{"formula": "SnSe2", "sg": "R-3m, no. 166", "case": "external pressure of 3 GPa", "xc": "vdW-DF3-opt1", "remark": "without LO-TO splitting", "maximum zone-center phonon frequency (no LO-TO splitting) [cm^-1]": 242}
{"formula": "ordered KSe0.5S0.5", "sg": "P63mc, no. 186", "xc": "GGA-PBEsol", "bulk modulus B [GPa]": 17}
{"formula": "RuAgZnSn", "sg": "F-43m", "xc": "HSE", "enthalpy of formation [eV atom⁻¹]": 0.08}
{"formula": "InGaSTe2", "sg": "Cc, no. 9", "case": "(001) plane strained biaxially by -0.5%", "xc": "GGA-PBEsol", "lowest zone-center optical phonon frequency (negative if imaginary) [cm^-1]": 35.54}
{"formula": "Pb4SnSe5", "sg": "C2/m, no. 12", "xc": "GGA-PBEsol", "bulk modulus B [GPa]": 54}
{"formula": "Si2GeSn", "sg": "Fmm2", "case": "at 3 GPa", "xc": "ωB97X", "computed min. direct gap [eV]": 4.923}
{"formula": "PbCdSe2", "sg": "P-4m2, no. 115", "xc": "vdW-DF-C09", "CBM effective mass [m0]": 0.86}
{"formula": "CdZn7Te8", "sg": "P3m1", "xc": "PET-MAD-S 1.6+D3(BJ) (machine-learned potential)", "lowest zone-center optical phonon frequency (negative if imaginary) [cm^-1]": 18.62, "orientation-averaged phonon thermal conductivity at 300 K [W/(m K)]": 8.872, "κL (⊥ c, 300 K) [W/(m K)]": 10.07, "κL along the c axis at 300 K [W/(m K)]": 6.473, "directionally averaged lattice thermal conductivity at 300 K without isotope scattering [W/(m K)]": 9.183}